{"formula": "the gas-phase reaction ScCl3(PH3) → ScCl3 + PH3", "xc": "PBE0-D3(BJ)", "initial-state Sc-P bond length for the ligand that is lost [Å]": 2.719, "summed Wiberg-Mayer bond order to the departing ligand": 0.47, "relaxed force constant of the cleaved bond, before cleavage [N/m]": 64, "Bader charge of the leaving ligand in the reactant [e]": 0.11, "vertical electronic dissociation energy (unrelaxed fragments) [kJ mol⁻¹]": 108}